DFT results

Compound, Symmetry, Functional, Result
orthorhombic BaSi2, Pnma, HSE06+SOC, undoped b-axis Seebeck coefficient at 600 K -449 uV/K
lead monosulfide, Pnma, HSE06+SOC, 600 K thermoelectric power (TEP) without doping -59 uV/K
Nb3CuO8, P21/c, HSE06+SOC, "S (undoped, third-best conducting axis, 900 K) 119 uV/K"
AlMnSi, Pnma, HSE06+SOC, 900 K thermoelectric power (TEP) without doping -416 uV/K